According to ωB97M-V/SMD//B3LYP-D4, the reaction Si(CH₂SiH₃)(OH)₂-NHSiH₃ + HO₂⁻ (aq, Si-N cleavage, anion O-O bond kept, SiCN cluster model) (extra explicit waters: 3, etchant: 1 M, mechanism: associative) (remark: this method missed its lab check; ωB97M-V's Si-N barriers are far below those from measured etch rates) has a gas-phase electronic part of the Gibbs energy barrier at 25 °C of 68.2 kJ/mol, a continuum solvation part of the Gibbs energy barrier at 25 °C of -16.4 kJ/mol, a zero-point part of the Gibbs energy barrier at 25 °C of -2.8 kJ/mol, a thermal enthalpy part of the Gibbs energy barrier at 25 °C of -5.4 kJ/mol and an entropic (-TΔS) part of the Gibbs energy barrier at 25 °C of 16.1 kJ/mol.
At the ωB97M-V/SMD//B3LYP-D4 level, the aqueous cleavage of the Ge-O bond of Ge(OH)3-OGe(OH)3 (a cluster model of GeO2) by HF2⁻ (3 further explicit waters, etchant at 1 mol/L, associative path) (remark: this method missed its lab check) shows a gas-phase electronic part of the Gibbs energy barrier at 25 °C of 13.9 kJ/mol, a continuum solvation part of the Gibbs energy barrier at 25 °C of 3.1 kJ/mol, a zero-point part of the Gibbs energy barrier at 25 °C of 2.7 kJ/mol, a thermal enthalpy part of the Gibbs energy barrier at 25 °C of -2.7 kJ/mol and an entropic (-TΔS) part of the Gibbs energy barrier at 25 °C of 5.0 kJ/mol.
At the ωB97M-V/SMD//B3LYP-D4 level, HF₂⁻-induced splitting of the W–N bond in the oxidized tungsten nitride surface model WO₂(OH)-NHWO₂OH under aqueous conditions (microsolvated by 3 extra waters, 1 mol/L etchant, metal binds the entering ligand first) (remark: this method missed its lab check; the metal has fewer neighbors than in many solids, so may react far more easily than its film; the metal may hold too few waters; ωB97M-V's barriers on metals are below measured ones; forms with a further bridge, which can be much lower, were left out) shows a gas-phase electronic part of the Gibbs energy barrier at 25 °C of 37.7 kJ/mol, a continuum solvation part of the Gibbs energy barrier at 25 °C of 10.4 kJ/mol, a zero-point part of the Gibbs energy barrier at 25 °C of -13.9 kJ/mol, a thermal enthalpy part of the Gibbs energy barrier at 25 °C of 0.6 kJ/mol and an entropic (-TΔS) part of the Gibbs energy barrier at 25 °C of -2.5 kJ/mol.
At the ωB97M-V/SMD//B3LYP-D4 level, water-induced Si–O bond scission in aqueous Si(OSiH₃)(OH)₂-OSiH₃ (a molecular model of SiO₂) (model with 4 extra explicit waters, reacting associatively in pure water) (remark: this method missed its lab check) shows a gas-phase electronic part of the Gibbs energy barrier at 25 °C of 10.5 kJ/mol, a continuum solvation part of the Gibbs energy barrier at 25 °C of -0.6 kJ/mol, a zero-point part of the Gibbs energy barrier at 25 °C of 8.4 kJ/mol, a thermal enthalpy part of the Gibbs energy barrier at 25 °C of -9.2 kJ/mol and an entropic (-TΔS) part of the Gibbs energy barrier at 25 °C of 71.9 kJ/mol.